{"compound": "rhombohedral Sb", "space_group": "R-3m", "system": "Au substituting for Sb, 1 in 32", "method": "BEEF-vdW", "average DOS within approximately ±0.4 eV of the Fermi level [states/eV per atom]": 0.297}
{"compound": "PaCl4 (protactinium tetrachloride)", "space_group": "I4_1/amd", "system": "(001) face, 5.6 Å film", "method": "PBEsol+SOC", "remark": "doubtful", "max. atomic spin moment m_s [Bohr magnetons]": 0.677, "largest magnitude of the atomic orbital moment μ_L [Bohr magnetons]": 0.919}
{"compound": "K2Sb2STe2Se", "space_group": "P1", "method": "r2SCAN meta-GGA", "heat of formation [eV atom⁻¹]": -0.70}
{"compound": "Ca2VO3", "space_group": "Immm", "system": "neutral vanadium-on-Ca antisite defect, 36-atom cell", "method": "r2SCAN meta-GGA", "total magnetic moment per cell [Bohr magnetons]": 3, "max. atomic spin moment m_s [Bohr magnetons]": 2.357}
{"compound": "HfO2 (hafnia)", "space_group": "P4_2/nmc", "measured": "HfO2 (PbCl2 type, Pnma): bulk modulus 340 GPa", "method": "DFT (PBEsol)", "bulk modulus [GPa]": 207}
{"compound": "CuZrP2", "space_group": "P4/nmm", "system": "(100) surface, 7.1 Å film", "method": "r2SCAN meta-GGA", "average DOS within approximately ±0.2 eV of the Fermi level [states/eV per atom]": 0.285}
{"compound": "In3Se", "space_group": "R-3m", "system": "(10-10) surface, 3.4 Å film", "method": "r2SCAN meta-GGA", "remark": "doubtful", "electron work function [eV]": 4.35}
{"compound": "MgPt5As", "space_group": "P4/mmm", "system": "Li substituting for Mg (Li_{Mg}), 1 in 4", "method": "DFT (PBEsol)", "substitution energy E_sub [eV]": 1.19}
{"compound": "Sr6S5Se", "space_group": "C2/m", "method": "MACE-MPA-0 (machine-learned potential)", "bulk modulus [GPa]": 46}
{"compound": "In2ZrF6 (010)", "space_group": "C2/m", "system": "7.7 Å film", "method": "HSE12s", "CBM depth below vacuum [eV]": 3.15}
{"compound": "Sc2VAlO6", "space_group": "R3", "system": "Sn substituting for vanadium (Sn_{V}), 1 in 4", "method": "r2SCAN meta-GGA", "lattice constant a [Å]": 5.158, "lattice constant c [Å]": 13.68, "mean distance between the dopant and its 6 nearest neighbours [Å]": 2.063, "relative change in mean atomic volume [%]": 1.883}
{"compound": "MgNi4Zn", "space_group": "F-43m", "system": "Ga substituting for Zn, 1 in 4", "method": "SCAN", "average DOS within approximately ±0.4 eV of the Fermi level [states/eV per atom]": 0.919}
{"compound": "Hg4Zn3Cd3S6Te4", "space_group": "Cm", "method": "Stillinger-Weber (force field)", "atomic volume [Å3/atom]": 26.5}
{"compound": "MgTaRh2 (110)", "space_group": "P4/mmm", "system": "6.4 Å film", "method": "rev-vdW-DF2", "electron work function [eV]": 4.68}
{"compound": "Mo3RuFe8", "space_group": "P3m1", "system": "neutral Mo-on-Fe antisite defect (Mo_{Fe}) (site 2 of 4), 36-atom cell, from the pure elements", "method": "MACE-MPA-0 (machine-learned potential)", "defect formation energy [eV]": 0.45}
{"compound": "Ba3Zn2Sn4", "space_group": "C2/m", "method": "r2SCAN meta-GGA", "atomic volume [Å3/atom]": 32.9}
{"compound": "RbAgF2 (11-20)", "space_group": "R-3m", "system": "12.3 Å film", "method": "DFT (PBEsol)", "calculated E_g (direct) [eV]": 2.641}
{"compound": "Ru2Si", "space_group": "C2/m", "system": "neutral Ru-on-Si antisite defect (Ru_{Si}), 36-atom cell, Si-rich", "method": "PET-OMat-S (machine-learned potential)", "defect formation energy [eV]": 3.09}
{"compound": "MgS (magnesium sulfide)", "space_group": "P4_2/mnm", "system": "(101) face, 10.5 Å film", "method": "HSE12", "calculated E_g [eV]": 4.48}
{"compound": "SrTe2 (100)", "space_group": "I4/mcm", "system": "10.4 Å film", "method": "HSE06 hybrid DFT", "CBM depth below vacuum [eV]": 3.48}
{"compound": "Cd3HgS3Se", "space_group": "Cm", "system": "Ga substituting for Hg (Ga_{Hg}), 1 in 4", "method": "r2SCAN meta-GGA", "substitution energy E_sub [eV]": -0.33}
{"compound": "TiSnPtSe6", "space_group": "P312", "system": "two-dimensional crystal, 1 layer", "method": "rVV10", "heat of formation [eV atom⁻¹]": -0.41}
{"compound": "Ga5PAs2Sb2 (010)", "space_group": "Cm", "system": "6.1 Å film", "method": "PBEsol+D3(BJ)", "E_vac − E_VBM [eV]": 4.93}
{"compound": "Ac2FeN3", "space_group": "Immm", "system": "Ti substituting for Fe, 1 in 6", "method": "r2SCAN meta-GGA", "remark": "doubtful: the moment doesn't fit the electron count, so bands are partly filled on this k-mesh", "total magnetic moment per cell [Bohr magnetons]": 2.445, "max. atomic spin moment m_s [Bohr magnetons]": 2.607}